First-principles data

Calculations on BaCa2Al (space group P4/mmm) with r2SCAN yield a nearest neighbours (Ca–Al) of 3.26 Å and a nearest neighbours (Ba–Ba) of 3.83 Å. With r²SCAN+rVV10, we obtain for triclinic C₁₄H₁₆O₄S (space group P-1) a nearest neighbours (C–H) of 1.09 Å, a nearest neighbours (C–O) of 1.22 Å, a nearest neighbours (C–C) of 1.37 Å and a nearest neighbours (C–S) of 1.73 Å. Calculations on orthorhombic KTl₂CdBr₅ (potassium thallium cadmium bromide) (space group Cmc2₁) with r²SCAN+rVV10 yield a nearest neighbours (Cd–Br) of 2.75 Å, a nearest neighbours (K–Br) of 3.05 Å and a nearest neighbours (Tl–Br) of 3.22 Å. Calculations on orthorhombic RbPrHgSe₃ (rubidium praseodymium mercury selenide) (space group Cmcm) with r²SCAN+rVV10 yield a nearest neighbours (Hg–Se) of 2.61 Å, a nearest neighbours (Pr–Se) of 3.01 Å and a nearest neighbours (Rb–Se) of 3.43 Å. Calculations on monoclinic AlAgGe₂O₆ (space group C2/c) with r2SCAN yield a nearest neighbours (Ge–O) of 1.71 Å, a nearest neighbours (Al–O) of 1.73 Å and a nearest neighbours (Ag–O) of 2.26 Å. Calculations on tetragonal IrRhY₂B₂N₂ (space group P-4m2) with r2SCAN yield a nearest neighbours (B–N) of 1.49 Å, a nearest neighbours (Ir–B) of 2.19 Å, a nearest neighbours (Rh–B) of 2.19 Å and a nearest neighbours (Y–N) of 2.28 Å. With r²SCAN+rVV10, we obtain for AgInSe2 (space group Pna21) a nearest neighbours (In–Se) of 2.59 Å and a nearest neighbours (Ag–Se) of 2.63 Å. Calculations on monoclinic La-Zn-In compound La₃Zn₂In₂ (space group C2/m) with r2SCAN yield a nearest neighbours (Zn–Zn) of 2.51 Å, a nearest neighbours (Zn–In) of 2.81 Å and a nearest neighbours (La–Zn) of 3.18 Å. With r²SCAN+rVV10, we obtain for monoclinic Na₃DyI₆ (sodium dysprosium iodide) (space group C2) a nearest neighbours (Dy–I) of 3.03 Å and a nearest neighbours (Na–I) of 3.14 Å. With r²SCAN+rVV10, we obtain for monoclinic KCs₂SbCl₆ (space group P2₁/c) a nearest neighbours (Sb–Cl) of 2.65 Å, a nearest neighbours (K–Cl) of 2.99 Å and a nearest neighbours (Cs–Cl) of 3.47 Å. Calculations on monoclinic C₁₄H₁₄CdN₆O₃S₂ (space group C2/c) with r²SCAN+rVV10 yield a nearest neighbours (C–S) of 1.63 Å and a nearest neighbours (Cd–N) of 2.31 Å. With r2SCAN, we obtain for RbAsF6 (space group R-3m) a nearest neighbours (As–F) of 1.74 Å and a nearest neighbours (Rb–F) of 3.09 Å. With r2SCAN, we obtain for orthorhombic Mo₁₂NiSi₃ (molybdenum nickel silicide) (space group Pmmm) a nearest neighbours (Mo–Mo) of 2.41 Å, a nearest neighbours (Mo–Ni) of 2.72 Å and a nearest neighbours (Mo–Si) of 2.72 Å. Calculations on monoclinic Sn₂PO₄ (space group C2) with r²SCAN+rVV10 yield a nearest neighbours (P–O) of 1.54 Å and a nearest neighbours (Sn–O) of 2.13 Å. With r2SCAN, we obtain for cubic Sc-Ti-Pd-Pt compound ScTiPdPt (space group F-43m) a nearest neighbours (Sc–Pd) of 2.79 Å, a nearest neighbours (Sc–Pt) of 2.79 Å and a nearest neighbours (Ti–Pd) of 2.79 Å. Calculations on NiTh5Se4 (space group I4/m) with r²SCAN+rVV10 yield a nearest neighbours (Ni–Th) of 2.79 Å and a nearest neighbours (Th–Se) of 2.97 Å.